At the DFT (LDA) level, a neutral vacancy on the P sublattice (site 3 of 4) in InGa6P7 (P1) (periodic cell with 28 atoms) (remark: doubtful) shows a net spin magnetic moment per cell of 0.000 μ_B and a maximum local spin moment of 0.000 μ_B.
At the DFT-r2SCAN level, Zn substituting for Al (site 3 of 4) in Ru5Rh2Al7 (P2/m) (1 in 14) shows a D(E) averaged from about 0.4 eV below to about 0.4 eV above EF of 0.610 states/eV per atom.